First-principles data

* W5Mo2 [Fmmm], +3.6% uniaxial strain along [010]: EAM (force field) ΔE vs. the undeformed cell 23.70 meV/atom, longitudinal stress in uniaxial tension (+) or compression (−) 13.37 GPa
* tetragonal PbSeSnTe [P4/mmm, No. 123], applied [110]–[001] shear of +2.4%: GGA-PBEsol ΔE vs. the undeformed cell 0.847 meV/atom, shear stress τ 0.377 GPa
* monoclinic SSe₃Zr₂ [Cm, No. 8], ε_biax = +0.5% in the (100) plane: PET-OMat-S+D3(BJ) (machine-learned potential) ΔE vs. the undeformed cell 0.471 meV/atom, mean biaxial stress (tension positive) 0.636 GPa
* rhombohedral As₃BiMg₆ [R-3m, No. 166], ε_biax = -1.5% in the (0001) plane: PET-OMat-S (machine-learned potential) ΔE vs. the undeformed cell 2.314 meV/atom, mean biaxial stress (tension positive) -1.022 GPa
* monoclinic Ag₃CuIn₂Sn₂ [Pm, No. 6], ε_biax = +2.4% in the (100) plane: PET-OMat-S (machine-learned potential) ΔE vs. the undeformed cell 2.457 meV/atom, mean biaxial stress (tension positive) 0.789 GPa
* rhombohedral SSeZn₂ [R3m, No. 160], +1.2% uniaxial strain parallel to [0001]: PW91 ΔE vs. the undeformed cell 0.974 meV/atom, longitudinal stress in uniaxial tension (+) or compression (−) 1.238 GPa
* rutile-type tantalum dioxide, ε_biax = +0.5% in the (001) plane: PET-MAD-S 1.6 (machine-learned potential) ΔE vs. the undeformed cell 0.706 meV/atom, mean biaxial stress (tension positive) 1.952 GPa
* CuAu-ordered AlAs₂Ga, +1% uniaxial strain parallel to [100]: r²SCAN ΔE vs. the undeformed cell 0.839 meV/atom, longitudinal stress in uniaxial tension (+) or compression (−) 1.173 GPa
* MoSeTe, sheet, +2.4% biaxial strain in its plane: CHGNet 0.3.0 (machine-learned potential) ΔE vs. the undeformed cell 7.931 meV/atom, avg. in-plane σ2D (tension > 0) 1.215 N/m
* orthorhombic HfO₈TiZr₂ [Cmmm, No. 65], under biaxial strain of -3% in the (001) plane, other dimensions fixed: GGA-PBE ΔE vs. the undeformed cell 33.15 meV/atom, mean biaxial stress (tension positive) -14.90 GPa
* Ge3Si2 [R3m], +1.5% biaxial strain in the (100) plane: GGA-PBEsol ΔE vs. the undeformed cell 5.386 meV/atom, mean biaxial stress (tension positive) 2.612 GPa
* orthorhombic B₂CoFe₂Ni [Fmm2, No. 42], ε_biax = +2.25% in the (001) plane: LDA (remark: doubtful) ΔE vs. the undeformed cell 9.127 meV/atom
* trigonal GaIn₃Se₃Te [P3m1, No. 156], applied [11-20]–[1-100] shear of +2.25%: PET-OMAD-S+D3(BJ) (machine-learned potential) ΔE vs. the undeformed cell 0.857 meV/atom, shear stress τ 0.448 GPa
* trigonal CdHgSeTe [P3m1, No. 156], -1.5% uniaxial strain parallel to [0001]: Stillinger-Weber (force field) ΔE vs. the undeformed cell 1.355 meV/atom, longitudinal stress in uniaxial tension (+) or compression (−) -0.942 GPa
* rhombohedral scandium oxide [R-3c, No. 167], +2% uniaxial strain parallel to [0001]: rigid-ion Morse (force field) ΔE vs. the undeformed cell 3.236 meV/atom, longitudinal stress in uniaxial tension (+) or compression (−) 4.431 GPa
* rhombohedral MnNi [R-3m, No. 166], ε_biax = +3% in the (0001) plane: MEAM (force field) ΔE vs. the undeformed cell 16.93 meV/atom, mean biaxial stress (tension positive) 7.181 GPa